Calculated properties

[HSE06 hybrid DFT] PbCdOCl2(010) slab (P21/c), 6.0 Å film: γ_surf = 0.1 J/m^2
[HSE06 hybrid DFT] pentatungsten trisilicide (W5Si3) (C2/c), In dopant on a W site (In(W)) (6-fold site), 1 in 20: density of states within about 0.4 eV of the Fermi energy = 0.442 states/eV per atom